MnSnN2 (I-42d) by DFT (PBEsol) (remark: not the ground state) -> magnetization M 1.22 μB per atom
RbFeSe2 (I-4m2) by OFR2 (remark: not the ground state) -> magnetization M 0.64 μB per atom
Fr2MoCuI6 (Fm-3m), at 1 GPa by PBE0 (remark: not the ground state) -> magnetization M 0.30 μB per atom
Mn2FeZn (P4/mmm) by TASK -> magnetization M 2.31 μB per atom
ZrMn2O6 (P-31m), on the lattice of TiMn2O6 by DFT (PBEsol) -> magnetization M 0.67 μB per atom
EuOH (R-3m), -4.5% biaxial strain in the (0001) plane, other dimensions held by r2SCANh -> magnetization M 2.00 μB per atom
TaCo2Ni (P4/mmm), on the lattice of TaRh2Ni by r2SCAN meta-GGA -> magnetization M 0.23 μB per atom
PbRuTeO6 (P312), at 10 GPa by DFT-LDA -> magnetization M 0.22 μB per atom